{"compound": "the reaction Al(CH3CH(CH2)CH3)(Cp)* → Al(CH3CH(CH2)CH3)* + (Cp)* on Al-terminated RuAl(100)", "method": "harmonic transition-state theory on r2SCAN+rVV10//rev-vdW-DF2", "remark": "the same calculation in rev-vdW-DF2 missed its lab check on barriers", "200 °C forward rate constant, log10(k/s⁻¹)": 5.2, "300 °C forward rate constant, log10(k/s⁻¹)": 6.8, "400 °C forward rate constant, log10(k/s⁻¹)": 7.9, "log10 of the reverse reaction rate per site in s⁻¹ at unit coverages and 300 °C": 10.3}
{"compound": "reaction Rh(Me-amd)* + H* → Rh* + HMe-amd* on Al/Rh-terminated RhAl(110)", "system": "HMe-amd: N,N'-dimethylacetamidine, Me-amd: N,N'-dimethylacetamidinate", "method": "harmonic transition-state theory on rev-vdW-DF2", "remark": "this method missed its lab check on barriers; the saddle is only one stage's, and another may be higher; a lower path, on which other bonds change too, may exist; DFT didn't follow the whole path", "lg(k_f/s⁻¹) at 200 °C, site-normalised, unit coverages": -0.5, "lg(k_f/s⁻¹) at 300 °C, site-normalised, unit coverages": 2.0, "lg(k_f/s⁻¹) at 400 °C, site-normalised, unit coverages": 3.7, "log10 of the reverse reaction rate per site in s⁻¹ at unit coverages and 300 °C": 8.0}
{"compound": "F atom transfer from adsorbed WF₂ to the Si-terminated (112) surface of tetragonal WSi₂, leaving WF*", "method": "harmonic transition-state theory on rev-vdW-DF2", "remark": "this method missed its lab check on barriers", "200 °C forward rate constant, log10(k/s⁻¹)": 11.9, "300 °C forward rate constant, log10(k/s⁻¹)": 12.0, "400 °C forward rate constant, log10(k/s⁻¹)": 12.0, "log10 of the reverse reaction rate per site in s⁻¹ at unit coverages and 300 °C": 0.8}
{"compound": "the reaction Ru(cyclo[CCHCHCHCH])* → Ru* + cyclo[CCHCHCHCH]* on Ru(0001)", "method": "harmonic transition-state theory on RPBE//rev-vdW-DF2", "200 °C forward rate constant, log10(k/s⁻¹)": 5.0, "300 °C forward rate constant, log10(k/s⁻¹)": 6.5, "400 °C forward rate constant, log10(k/s⁻¹)": 7.5, "log10 of the reverse reaction rate per site in s⁻¹ at unit coverages and 300 °C": 9.8}
{"compound": "Ta(NH₂)Cl₃* isomerization to Ta(HCl)(NH)Cl₂* on ε-TaN(101̄1) (N termination)", "method": "harmonic transition-state theory on optB88-vdW//rev-vdW-DF2", "remark": "the same calculation in rev-vdW-DF2 missed its lab check on barriers", "200 °C forward rate constant, log10(k/s⁻¹)": -4.5, "300 °C forward rate constant, log10(k/s⁻¹)": -1.3, "400 °C forward rate constant, log10(k/s⁻¹)": 0.9, "log10(k_rev/s⁻¹) at 300 °C": 6.7}
{"compound": "reaction Hacac* → acac* + H* on Si-terminated PtSi(011) (axes b < a < c)", "system": "Hacac: acetylacetone (enol), acac: acetylacetonate", "method": "harmonic transition-state theory on r2SCAN+rVV10//rev-vdW-DF2", "remark": "the same calculation in rev-vdW-DF2 missed its lab check on barriers", "200 °C forward rate constant, log10(k/s⁻¹)": 3.4, "300 °C forward rate constant, log10(k/s⁻¹)": 5.3, "400 °C forward rate constant, log10(k/s⁻¹)": 6.6, "log10 of the reverse reaction rate per site in s⁻¹ at unit coverages and 300 °C": -3.0, "log10 of the reaction probability per gas-surface collision at 300 °C": 0.0}
{"compound": "elementary step Mo(CH₂CHCH₂)₂* + * → Mo(CH₂CHCH₂)* + CH₂CHCH₂* on Mo(110)", "method": "harmonic transition-state theory on RPBE//rev-vdW-DF2", "200 °C forward rate constant, log10(k/s⁻¹)": 3.9, "300 °C forward rate constant, log10(k/s⁻¹)": 5.6, "400 °C forward rate constant, log10(k/s⁻¹)": 6.7, "log10 of the reverse reaction rate per site in s⁻¹ at unit coverages and 300 °C": 7.2}
{"compound": "CHNH₂* → CNH₂* + H* on the Si-terminated NiSi₂(111) surface", "method": "harmonic transition-state theory on r2SCAN+rVV10//rev-vdW-DF2", "remark": "the same calculation in rev-vdW-DF2 missed its lab check on barriers", "200 °C forward rate constant, log10(k/s⁻¹)": -3.0, "300 °C forward rate constant, log10(k/s⁻¹)": -0.2, "400 °C forward rate constant, log10(k/s⁻¹)": 1.7, "log10 of the reverse reaction rate per site in s⁻¹ at unit coverages and 300 °C": 6.5}
{"compound": "the reaction SiH2Cl* → SiHCl* + H* on Mo/Si-terminated tetragonal MoSi2(110)", "method": "harmonic transition-state theory on rev-vdW-DF2", "remark": "this method missed its lab check on barriers", "200 °C forward rate constant, log10(k/s⁻¹)": 10.9, "300 °C forward rate constant, log10(k/s⁻¹)": 11.3, "400 °C forward rate constant, log10(k/s⁻¹)": 11.5, "log10 of the reverse reaction rate per site in s⁻¹ at unit coverages and 300 °C": 9.4}
{"compound": "fragmentation of adsorbed AlH(CH₃)₂I into AlH(CH₃)I and CH₃ adspecies on Al-terminated Al₃Ta(110)", "method": "harmonic transition-state theory on r2SCAN+rVV10//rev-vdW-DF2", "remark": "the same calculation in rev-vdW-DF2 missed its lab check on barriers", "200 °C forward rate constant, log10(k/s⁻¹)": 5.3, "300 °C forward rate constant, log10(k/s⁻¹)": 6.4, "400 °C forward rate constant, log10(k/s⁻¹)": 7.2, "log10 of the reverse reaction rate per site in s⁻¹ at unit coverages and 300 °C": 2.2}
{"compound": "reaction Ti(N(CH3)2)3(Cp)* → Ti(cyclo[CCHCHCHCH])(N(CH3)2)3* + H* on Al-terminated γ-TiAl(110)", "method": "harmonic transition-state theory on rev-vdW-DF2", "remark": "this method missed its lab check on barriers", "200 °C forward rate constant, log10(k/s⁻¹)": 2.3, "300 °C forward rate constant, log10(k/s⁻¹)": 4.1, "400 °C forward rate constant, log10(k/s⁻¹)": 5.3, "log10 of the reverse reaction rate per site in s⁻¹ at unit coverages and 300 °C": -0.9, "log10 of the reaction probability per gas-surface collision at 300 °C": -7.7}
{"compound": "the reaction Zn(C2H5)2* → Zn(C2H5)* + C2H5* on Ir(111) precovered with 15.5 Zn per nm²", "system": "1.03 nm² cell", "method": "harmonic transition-state theory on rev-vdW-DF2", "remark": "this method missed its lab check on clean surfaces' barriers; may be too fast, as any rise to the separated fragments isn't counted", "200 °C forward rate constant, log10(k/s⁻¹)": 10.2, "300 °C forward rate constant, log10(k/s⁻¹)": 10.5, "400 °C forward rate constant, log10(k/s⁻¹)": 10.7, "log10 of the reaction probability per gas-surface collision at 300 °C": -1.9}